DFT results

RPBE//rev-vdW-DF2 predicts that the surface reaction CHCN_ads → CH_ads + CN_ads on RuAl(100), Al termination (remark: not checked against measurements) has a surface reaction energy ΔE, each adsorbate in its own cell of 0.91 eV.